Computed values

* α-cristobalite SiO2(101) slab terminated with F at an areal density of 4.9 nm⁻², etch step (*O)3SiF + H(g) → (*O)2SiF• + *OH (H• breaking the Si-O back bond, from the O side), lateral cell size: 1.63 nm²: HSE06-D3(BJ)//r²SCAN+rVV10 with a ωB97M-V cluster correction (remark: r2SCAN+rVV10 missed its lab check on barriers; a lower path may exist; semilocal DFT tends to lower or remove radicals' barriers) barrier height ΔE‡ above the adsorbed pre-reaction complex 1.89 eV, ETS (relative to separated reactants) 1.90 eV, backward barrier 0.68 eV, largest energy rise from any state to a later one on the reaction profile (overall barrier) 1.90 eV